DFT results

| Compound | Symmetry | Functional | Calculated minimum direct band gap [eV] |
|---|---|---|---|
| CsMgF3 | Pm-3m | HSE06 | 9.09 |